compound, symmetry, method, result
Ba₃Si, "Pnma, orthorhombic", r²SCAN+rVV10, average Bader volume of Ba 39.4 Å^3; average Bader volume of Si 52.5 Å^3
Sc₅CSe₄, "I4/m, tetragonal", DFT-r2SCAN, average Bader volume of Sc 11.1 Å^3; average Bader volume of C 20.4 Å^3; average Bader volume of Se 28.7 Å^3
Zn₇Au₂Pd, "P3m1, trigonal", DFT-r2SCAN, average Bader volume of Pd 19.6 Å^3; average Bader volume of Au 23.3 Å^3; average Bader volume of Zn 13.5 Å^3
CuPd₃Mg₂, "P4/mmm, tetragonal", DFT-r2SCAN, average Bader volume of Mg 5.4 Å^3; average Bader volume of Pd 21.9 Å^3; average Bader volume of Cu 11.9 Å^3
CoLaCa, "Cmcm, orthorhombic", DFT-r2SCAN, average Bader volume of Ca 39.0 Å^3; average Bader volume of La 30.8 Å^3; average Bader volume of Co 24.3 Å^3
TlGeBrF₂, "P2₁/m, monoclinic", r²SCAN+rVV10, average Bader volume of Tl 31.1 Å^3; average Bader volume of Ge 18.8 Å^3; average Bader volume of Br 34.4 Å^3; average Bader volume of F 15.9 Å^3
ZrPTe, "Immm, orthorhombic", DFT-r2SCAN, average Bader volume of Zr 14.0 Å^3; average Bader volume of P 23.7 Å^3; average Bader volume of Te 32.4 Å^3
LiRbBrCl, "Cmcm, orthorhombic", r²SCAN+rVV10, average Bader volume of Rb 27.7 Å^3; average Bader volume of Li 3.7 Å^3; average Bader volume of Br 46.1 Å^3; average Bader volume of Cl 34.7 Å^3
BiSn₂Ba₅, "I4/mcm, tetragonal", DFT-r2SCAN, average Bader volume of Ba 35.0 Å^3; average Bader volume of Sn 52.0 Å^3; average Bader volume of Bi 65.8 Å^3
AlPdBaSi₂, "I-4m2, tetragonal", DFT-r2SCAN, average Bader volume of Ba 23.7 Å^3; average Bader volume of Pd 21.3 Å^3; average Bader volume of Al 8.8 Å^3; average Bader volume of Si 23.5 Å^3
Ga₃Zn₂Ag₃, "P-1, triclinic", DFT-r2SCAN, average Bader volume of Ag 18.5 Å^3; average Bader volume of Zn 14.3 Å^3; average Bader volume of Ga 16.5 Å^3
C₁₂H₈AgF₃N₂O₄S, "P-1, triclinic", r²SCAN+rVV10, average Bader volume of F 15.1 Å^3